Q: What does r²SCAN give for intermetallic SrAu2Sn3 in C2/m, #12?
A: The states at the Fermi level is 0.33 per eV per atom.

Task: estimate the r²SCAN result for intermetallic Ta4Nb5Pt2 in C2/m, #12.
Answer: states at the Fermi level 0.68 per eV per atom

Task: estimate the r²SCAN result for intermetallic Ti4CrRh3 in P4/mmm, #123.
Answer: states at the Fermi level 0.79 per eV per atom

Task: estimate the r2SCAN+rVV10 result for Rb5As2I2 in Cmce, #64.
Answer: states at the Fermi level 0.63 per eV per atom

Q: What does r2SCAN+rVV10 give for zirconium vanadium selenide (ZrVSe4) in C2/m, #12?
A: The states at the Fermi level is 0.26 per eV per atom.

Q: What does r²SCAN give for zirconium iridium silicide (Zr3Ir6Si5) in Pmmn, #59?
A: The states at the Fermi level is 0.42 per eV per atom.

Task: estimate the r²SCAN result for Pd2Pt2Cu3 in C2/m.
Answer: states at the Fermi level 0.82 per eV per atom

Task: estimate the r²SCAN result for rhodium tin silicide (Rh4Sn3Si) in Pm, #6.
Answer: states at the Fermi level 0.38 per eV per atom

Q: What does r2SCAN+rVV10 give for AuSn4Se2S in P2/m, #10?
A: The states at the Fermi level is 0.30 per eV per atom.

Task: estimate the r²SCAN result for La8Cu2Au in C2/m.
Answer: states at the Fermi level 0.79 per eV per atom

Task: estimate the r2SCAN+rVV10 result for potassium cerium hafnium sulfide (K4Ce3HfS8) in R-3m, #166.
Answer: states at the Fermi level 0.43 per eV per atom

Q: What does r²SCAN give for Zr2IrGa3 in Cm?
A: The states at the Fermi level is 0.54 per eV per atom.

Task: estimate the r²SCAN result for Ir5Sn7 in I4mm.
Answer: states at the Fermi level 0.35 per eV per atom

Q: What does r²SCAN give for intermetallic CaAu8Zn4 in I4/mmm, #139?
A: The states at the Fermi level is 0.27 per eV per atom.

Q: What does r²SCAN give for intermetallic Ag3Au4Sn in I4/mmm, #139?
A: The states at the Fermi level is 0.25 per eV per atom.

Q: What does r²SCAN give for intermetallic Ta6CoGa2 in P-62m, #189?
A: The states at the Fermi level is 0.52 per eV per atom.

Q: What does r²SCAN give for intermetallic YPt9In2 in P4/mmm, #123?
A: The states at the Fermi level is 0.73 per eV per atom.

Q: What does r²SCAN give for YNiZn in Pmma?
A: The states at the Fermi level is 0.62 per eV per atom.

Task: estimate the r²SCAN result for intermetallic Ca4ScMg5 in P4/mmm, #123.
Answer: states at the Fermi level 0.77 per eV per atom

Task: estimate the r²SCAN result for intermetallic Ca3PtZn2 in Pnma, #62.
Answer: states at the Fermi level 0.63 per eV per atom

Task: estimate the r²SCAN result for intermetallic Mg2ZrFe9 in R-3m, #166.
Answer: states at the Fermi level 0.62 per eV per atom

Task: estimate the r²SCAN result for filled skutterudite NdRu4P12.
Answer: states at the Fermi level 0.25 per eV per atom

Task: estimate the r²SCAN result for Y2Pd3AgGe4 in P-4m2.
Answer: states at the Fermi level 0.38 per eV per atom

Q: What does r²SCAN give for gold rhodium selenide (AuRhSe4) in P2/m, #10?
A: The states at the Fermi level is 0.017 per eV per atom.

Q: What does r²SCAN give for intermetallic VCrRhIr in Pmmm, #47?
A: The states at the Fermi level is 0.64 per eV per atom.

Task: estimate the r²SCAN result for intermetallic Y4Pd3Ga in Pmm2, #25.
Answer: states at the Fermi level 0.64 per eV per atom

Task: estimate the r²SCAN result for FeNi2Cu in I4/mmm.
Answer: states at the Fermi level 0.46 per eV per atom

Q: What does r²SCAN give for intermetallic Ru3Ir in P63/mmc, #194?
A: The states at the Fermi level is 0.74 per eV per atom.

Task: estimate the r²SCAN result for D023 TiAl3.
Answer: states at the Fermi level 0.32 per eV per atom

Q: What does r²SCAN give for zirconium chromium zinc carbide (Zr2Cr4Zn3C3) in C2/c, #15?
A: The states at the Fermi level is 0.41 per eV per atom.

Q: What does r²SCAN give for Ba3SrZn4 in P4/mmm?
A: The states at the Fermi level is 0.70 per eV per atom.

Task: estimate the r²SCAN result for Y3CoB7 in Cmcm.
Answer: states at the Fermi level 0.22 per eV per atom